Calculated properties

monoclinic Cu2RhO5 (C2/c, monoclinic) by r²SCAN -> enthalpy of formation -0.66 eV atom⁻¹